Computed values

compound & system & theory & remark & net per-cycle Ir growth at 200 °C [atoms/nm²] & net per-cycle Ir growth at 300 °C [atoms/nm²] \\
\hline
thermal ALD of Ir on Ir(111) from IrCl(CO)3, then H2O2 & doses: 10 Pa for 2 s then 100 Pa for 10 s, with 5 s purges & a mean-field microkinetic model on RPBE//rev-vdW-DF2 (worse than guessing on published processes) & this model missed its lab check; the model has no sink for the precursor's carbon, so any that stays limits growth; etching; that may be false, as this functional puts deposition too far uphill; etching may be this functional's error & -1.2 & -40 \\